First-principles data

compound; symmetry; method; remark; result
Co3Ru4Mo; Cmm2, No. 35; PET-OMat-S (machine-learned potential); without LO-TO splitting; highest-frequency Γ mode without LO–TO splitting 261 1/cm
Li3AcSb2; P-3m1; N12-SX; -; computed bandgap 0.37 eV